{"compound": "Br₂Cl₃F₆Se", "space_group": "C2/m", "method": "r2SCAN+rVV10", "atomic volume [A^3/atom]": 22.3}